| Formula | Space group | Theory | D(EF) [per eV per atom] |
|---|---|---|---|
| Yb5Re2O12 | C2/m | r²SCAN | 0.56 |
| Ca₂CrNi₃P₄ | P4̄m2, #115 | r²SCAN | 0.37 |
| Zr₅P₂Se₄ | R3̄m, #166 | r²SCAN+rVV10 | 0.27 |
| LaRhAuSn₂ | P4/nmm, #129 | r²SCAN | 0.48 |